First-principles data

## Cd8S5Te3 (space group Cm), P substituting for S (site 5 of 5), 1 in 10
DFT-PBEsol results
ΔE_sub: 1.77 eV

## beta-MoGe2 (space group I4/mmm), Al substituting for Ge, 1 in 18
DFT-PBEsol results
ΔE_sub: -0.33 eV